Calculated properties

MACE-MPA-0 (machine-learned potential) run on NiPtCo3Ru5 (space group P4mm) finished: shear modulus (Hill average) = 130.7 GPa, Young's modulus (Hill average) = 337.3 GPa, elastic constant C11 = 448.9 GPa, elastic constant C12 = 151.9 GPa, elastic constant C13 = 210.3 GPa, elastic constant C33 = 365.9 GPa
PBEsol run on K3TeO3F3 (space group R3) finished: shear modulus (Hill average) = 16.62 GPa, Young's modulus (Hill average) = 42.94 GPa, elastic constant C11 = 65.99 GPa, elastic constant C12 = 30.89 GPa, elastic constant C13 = 24.02 GPa